{"formula": "LiAg", "sg": "No. 141", "xc": "DFT-r2SCAN", "total magnetic moment per atom [μB per atom]": 0.0}
{"formula": "Hg8Cd7RhO16", "sg": "No. 12", "xc": "DFT-HSE06", "total magnetic moment per atom [μB per atom]": 0.0}